1. Ti5Te4(001) surface (I4/m), d_slab = 7.4 Å: optB88-vdW electronic DOS in a window of about ±0.2 eV centered on the Fermi energy 1.432 states/eV per atom
2. η-Sn4Au(001) surface (Ccce), d_slab = 6.5 Å: r2SCAN meta-GGA (remark: doubtful) electronic DOS in a window of about ±0.2 eV centered on the Fermi energy 0.545 states/eV per atom
3. GaLi2PTe, (110) surface slab, thickness: approx. 10 Å, indexing: ordered cell, substitution: Ag for outermost Li: DFT (PBEsol) (remark: doubtful) electronic DOS in a window of about ±0.2 eV centered on the Fermi energy 0.322 states/eV per atom
4. TaTiHfN3(11-20) surface (P3m1), d_slab = 6.1 Å: DFT (PBE) electronic DOS in a window of about ±0.2 eV centered on the Fermi energy 0.530 states/eV per atom
5. MoGeSi(110) surface (I4mm), d_slab = 4.6 Å: optB88-vdW electronic DOS in a window of about ±0.2 eV centered on the Fermi energy 0.700 states/eV per atom
6. PtPdSbI(11-20) surface (P3m1), d_slab = 4.2 Å: r2SCAN+SOC electronic DOS in a window of about ±0.2 eV centered on the Fermi energy 0.618 states/eV per atom
7. FeSi2 (Fm-3m): DFT (PBE) electronic DOS in a window of about ±0.2 eV centered on the Fermi energy 0.842 states/eV per atom, Fermi velocity averaged over the Fermi surface 4.170 10⁵ m/s, spin polarization around the Fermi energy -4.54 %, largest local spin magnetic moment μ_spin 0.219 μB
8. LiCd, (111) film, about 8 Å thick, with In for the outermost Cd: PBE+D3(BJ) electronic DOS in a window of about ±0.2 eV centered on the Fermi energy 0.433 states/eV per atom